OFR2 gives rhombohedral Pt3In4 (No. 166) a density of states within about 0.4 eV of the Fermi energy of 0.415 states/eV per atom.
r²SCAN predicts that a molybdenum-for-platinum substitution in CuAu-type NiPt (1 in 16) has a density of states within about 0.4 eV of the Fermi energy of 1.043 states/eV per atom, an electron spin polarization in an energy window around EF of -48.48 % and a largest on-site spin moment of 0.891 μB.
SOGGA gives a silicon-for-indium substitution in cubic InTe (No. 225) (1 in 16) a density of states within about 0.4 eV of the Fermi energy of 0.410 states/eV per atom.
HSE gives Au substituting for Pd in Ta3Pd2 (I4/mmm) (5.56% Au) a density of states within about 0.4 eV of the Fermi energy of 0.533 states/eV per atom.